Simulation summary

We ran r2SCAN with the coupling to phonons on As2CaRh (space group #62) and found that its electronic specific heat coefficient γ calculated with r2SCAN is 5.82 mJ/(mol K²). When Al2Hf6Ni (space group #189) is calculated with r2SCAN, the width of the energy window where the principal components of Re ε differ in sign is 0.00 eV, the chroma C* is 1, the CIE L* is 78, the a* is -1, the b* is 0.0 and the lowest of the three principal plasma energies is 1.91 eV.